Compound, Functional, Remark, Result, experiment
Os/ZnO(10-10) Schottky contact, r²SCAN with HSE06 band edges, this method failed its lab check, barrier height ΦBn 0.28 eV; barrier height ΦBp 2.22 eV, -
"crystalline Ti3W on top of a-HfO2, with 7 O/nm² at the interface", DFT-r2SCAN, a learned potential made the glass; this method failed its lab check, effective metal work function 3.862 eV, -
GaN–a-Ge0.6Mg0.4O1.6 interface, dielectric-dependent PBE0, a learned potential made the glass, calculated forbidden gap width of the dielectric 6.102 eV, -
C49-TiSi2/GaAs(110) Schottky contact, DFT-r2SCAN, -, interfacial energy per unit area (γ_int) 1.21 J/m^2, -
Ti3Cu4/ZnSe(001) Schottky contact, r²SCAN with HSE06 band edges, this method failed its lab check, barrier height ΦBn 1.08 eV; barrier height ΦBp 1.21 eV, -
Ti2AlN on AlGaN2(000-1), DFT-r2SCAN, -, interfacial energy per unit area (γ_int) -2.07 J/m^2, -
Au/ZnO(000-1) Schottky contact, r²SCAN with HSE06 band edges, this method failed its lab check, barrier height ΦBn 1.18 eV; barrier height ΦBp 1.32 eV, "Au on ZnO: Schottky barrier for electrons = 0.66 eV (single crystal, (0001) face, N-doped ZnO, organic clean, air-exposed)"
TaAs(001)/Bi2O2S(021) interface, r²SCAN+rVV10 with HSE06 band edges, this method failed a lab check: a barrier's change between two metals on one substrate, barrier height ΦBp 1.54 eV, -
NdSe(100)/SrS(100) interface, r²SCAN+rVV10, this method failed a lab check: work of separation, work of separation 1.27 J/m^2, -
amorphous Mg0.7Si0.3O0.95N0.24 on InAlAs2, r²SCAN with hybrid band edges, a learned potential made the glass; this method failed its lab check, electron injection barrier 1.688 eV; hole injection barrier 2.33 eV, -
BaZr0.5Sn0.5O3/SrZrO3 on BaZr0.5Sn0.5O3(001), a dielectric-dependent hybrid with spin–orbit coupling, -, Ev(first layer) - Ev(second layer) 0.023 eV; calculated band gap of the first layer 6.434 eV; calculated band gap of the second layer 5.868 eV, -
Gd3Ga5O12(110) on GaSb(110), r²SCAN+rVV10 with HSE06 band edges, 4f levels left out, Ev(film) - Ev(substrate) -3.10 eV; Ec(film) - Ec(substrate) 1.48 eV, -